Simulation summary

Compound	Symmetry	System	Functional	Remark	Result
Cu3As	Pm-3m	(111) surface	RPBE	on (111), next to Cu	RPBE energy barrier for dissociative chemisorption of CH4(g) 1.85 eV; transition-state energy ETS for dissociative adsorption of CH4 with the RPBE functional 1.85 eV; E_ads(dissociated CH4, adjacent fragments, RPBE) 1.20 eV
rocksalt zirconium nitride	Fm-3m	(100) facet	RPBE	on (100), C next to Zr, H to N and Zr	RPBE energy barrier for dissociative chemisorption of CH4(g) 1.53 eV; transition-state energy ETS for dissociative adsorption of CH4 with the RPBE functional 1.53 eV
SmNi4Sn2	I4/mcm	(100) surface	RPBE	on (100), C next to Sm, H to Ni and Sm	RPBE energy barrier for dissociative chemisorption of CH4(g) 1.118 eV; transition-state energy ETS for dissociative adsorption of CH4 with the RPBE functional 1.12 eV
HfPtZn2	Cmcm	(001) facet	RPBE	on (001), C next to Hf, H to Hf and Pt	RPBE energy barrier for dissociative chemisorption of CH4(g) 0.967 eV; transition-state energy ETS for dissociative adsorption of CH4 with the RPBE functional 0.97 eV; E_ads(dissociated CH4, adjacent fragments, RPBE) 0.39 eV